When Cu3Au-type HfPt3 is calculated with vdW-DF-C09, the density of states within about 0.4 eV of the Fermi level is 0.185 states/eV per atom.

We ran HSE12 on Ti3V3C5N [#123] and found that its density of states within about 0.4 eV of the Fermi level is 0.308 states/eV per atom.

When TiNi2Al3 [#123] is calculated with OFR2, the density of states within about 0.4 eV of the Fermi level is 0.553 states/eV per atom.

When MoMnIrSi [#44] is calculated with vdW-DF-C09, the density of states within about 0.4 eV of the Fermi level is 0.392 states/eV per atom, the spin polarisation near the Fermi level is 29.04 % and the largest spin moment on one atom is 2.466 μB.

When NiPt3Cu8 [#164] is calculated with BEEF-vdW, the density of states within about 0.4 eV of the Fermi level is 0.462 states/eV per atom.

When AuIn4 [#68] is calculated with PBEsol, the density of states within about 0.4 eV of the Fermi level is 0.394 states/eV per atom and the highest zone-centre vibration of the computed cell is 140.3 cm⁻¹.

We ran HSE06 on ordered Pt5Si0.5Ge0.5 [#2] and found that its density of states within about 0.4 eV of the Fermi level is 0.590 states/eV per atom.

We ran LDA on Co2NiCu3Sn6 [#148] (pressure: 4 GPa) and found that its density of states within about 0.4 eV of the Fermi level is 0.559 states/eV per atom.

We ran r2SCAN on RbAg3Mg4Sb4 [I4mm] and found that its density of states within about 0.4 eV of the Fermi level is 0.199 states/eV per atom.

We ran mBEEF on Sn3MoS6Se2 [#156] and found that its density of states within about 0.4 eV of the Fermi level is 0.204 states/eV per atom.

When ordered Ag2Si0.5Ge0.5S3 [#8] is calculated with PBEsol (remark: doubtful: it relaxed to a cell whose proportions differ from the given one's by over 8%), the density of states within about 0.4 eV of the Fermi level is 0.114 states/eV per atom, the shear modulus (Hill average) is 15.40 GPa, the Young's modulus (Hill average) is 42.76 GPa, the highest zone-centre vibration of the computed cell is 549.7 cm⁻¹, the energy of mixing from Ag2GeS3 and Ag2SiS3 in the Imm2 structure is 0.340 meV/atom and the Poisson's ratio (Hill average) is 0.388.

When ordered YSe0.5S0.5 [#160] is calculated with LDA, the density of states within about 0.4 eV of the Fermi level is 0.266 states/eV per atom.

When ordered Ta0.5Nb0.5Co3Al2 [#139] is calculated with HSEsol, the density of states within about 0.4 eV of the Fermi level is 0.334 states/eV per atom.

When BaTiP2 [C2/m] is calculated with TM, the density of states within about 0.4 eV of the Fermi level is 0.313 states/eV per atom.

When FePd4Au [#47] is calculated with HSE06, the density of states within about 0.4 eV of the Fermi level is 0.429 states/eV per atom, the spin polarisation near the Fermi level is -40.09 % and the largest spin moment on one atom is 3.744 μB.

When Sc3CoAl3SiGe [#174] is calculated with TM, the density of states within about 0.4 eV of the Fermi level is 0.344 states/eV per atom and the energy of mixing from Sc3CoAl3Ge2 and Sc3CoAl3Si2 in the P-62m structure is -0.154 meV/atom.

We ran BLYP on ZrPtZn [#189] and found that its density of states within about 0.4 eV of the Fermi level is 0.655 states/eV per atom.

We ran PBEsol on K2TiH5 [#123] (at the lattice parameters of K2CrH5) and found that its density of states within about 0.4 eV of the Fermi level is 0.473 states/eV per atom and its highest zone-centre vibration of the computed cell is 2214 cm⁻¹.

When Sr2Ru4GaGeAs2 [#38] is calculated with r2SCAN+SOC, the density of states within about 0.4 eV of the Fermi level is 0.477 states/eV per atom.

We ran AM05 on NbSi2 [#11] and found that its density of states within about 0.4 eV of the Fermi level is 0.405 states/eV per atom.

We ran r2SCAN on Nb3Cu2 [#139] and found that its density of states within about 0.4 eV of the Fermi level is 0.568 states/eV per atom.

We ran vdW-DF-cx on Ti6CN5 [#162] and found that its density of states within about 0.4 eV of the Fermi level is 0.347 states/eV per atom.

When A15 Cr is calculated with r2SCAN, the density of states within about 0.4 eV of the Fermi level is 0.723 states/eV per atom.

When BaNbP2O8 [#12] (uniaxial strain ∥ [100]: +0.75%) is calculated with r2SCAN+rVV10 (remark: doubtful: a missing or small moment may come from starting with too little spin, or none), the density of states within about 0.4 eV of the Fermi level is 0.436 states/eV per atom.